compound & system & functional & remark & result \\
\hline
adsorbed RuO$_{4}$ on a fluorinated monoclinic HfO$_{2}$ ($\bar{1}$11) surface carrying 18.3 F atoms per nm² & associative (non-dissociative) adsorption at 0.76 nm⁻² & RPA@PBEsol//r²SCAN+rVV10 & not checked against measurements; the surface is metastable, as it has a lower form; a bond of the surface opens & adsorption energy, negative when adsorption is favourable -0.59 eV \\
Mo(110) surface under thermal ALD of Mo with Mo(C$_{6}$H$_{6}$)$_{2}$, CH$_{3}$CH$_{2}$I and H$_{2}$ supplied in turn & doses: 10 Pa for 2 s then 100 Pa for 10 s then 100 Pa for 10 s, with 5 s purges & a mean-field microkinetic model on RPBE//rev-vdW-DF2 (worse than guessing on published processes) & this model missed its lab check; the model has no sink for the precursor's carbon, so any that stays limits growth; no growth of Mo, with solid Mo2C favoured; that may be false, as this functional puts deposition too far uphill; a gap in growth may be false, as a full layer can jam in the model & net areal density of Mo atoms added per cycle at 100 °C 0.00 atoms/nm²; net areal density of Mo atoms added per cycle at 200 °C 0.00 atoms/nm² \\
clean Si(001)-2×1, with one Sn atom just under the site & reaction SiH3CH3(g) → SiH2CH3* + H* (dissociative adsorption) at the two atoms of one dimer (bare Si and bare Si), 2.36 nm² cell & r²SCAN+rVV10 & - & length of the newly formed Si-Si bond in the product 2.34 Å; H–Si distance for the bond formed in the reaction, in the product 1.49 Å \\
oxygen vacancy in amorphous indium–gallium–zinc oxide (In:Ga:Zn atomic ratio 2:3:1) & 174-atom supercell, sample 4, E$_{F}$ at the CBM, referenced to ½O$_{2}$ & HISS & a learned potential made the glass; not checked against measurements; the highest saddle's energy is only estimated; corrected for the glass's own relaxation & E$_{f}$ + E$_{m}$ (lowest formation energy, long-range migration barrier), q = +2 4.50 eV \\
amorphous In-Ga-Zn oxide (In:Ga:Zn = 1:1:4) & Zn atom (bonded to 4 O; to 5 O without the defect; 3.33 Å from the defect) at an O vacancy (charge +2; the missing O was bonded to 4 Zn; nearest metals Zn at 2.0 Å, Zn at 2.1 Å, Zn at 2.2 Å, Zn at 2.8 Å and Zn at 3.3 Å) & r2SCAN & not checked against measurements; a learned potential made the glass; without the cell's charged background, about 0.2 eV higher per unit of positive charge; with the core hole its sign may differ & initial-state Zn 1s core-level binding energy shift relative to the Zn average in the defect-free film 0.44 eV; initial-state contribution to the Zn 1s binding energy shift, referenced to the same atom with no defect present 0.17 eV \\
amorphous InGaZnO4 of low density (5.24 g/cm³) & O atom (neighbours Zn at 1.88 Å (which has 4 O), Zn at 2.01 Å (4 O), Zn at 2.09 Å (4 O), In at 2.20 Å (5 O)), defect-free, quenched sample 3, 1 eV broadening, energy scale calibrated to ZnO's measured peak & r²SCAN with a full core hole & not checked against measurements; a learned potential made the glass & cross-section at the top of the only O K-edge NEXAFS peak 1.08 Mb \\
Pt(MeCp)Me3 adsorbed on AlN(0001), with NH2 on three in four of the top Al atoms and NH3 on the rest & associative (non-dissociative) adsorption at 1.00 nm⁻² & rev-vdW-DF2//r²SCAN+rVV10 & not checked against measurements; the slab has an unscreened polarization field & adsorption energy, negative when adsorption is favourable -0.53 eV \\
a-InGaO (In:Ga = 1:1) & O atom (bonded to 2 In and 1 Ga; 2.83 Å from the defect) at an O vacancy (charge 0; the missing O was bonded to 1 In and 2 Ga; nearest metals Ga at 1.5 Å, Ga at 1.6 Å, In at 2.3 Å, In at 3.5 Å and Ga at 3.6 Å) & LAK on r²SCAN geometries & such values missed their lab check; a learned potential made the glass; includes a lasting rearrangement of the glass & ¹⁷O quadrupole coupling constant (C_Q) 5.49 MHz \\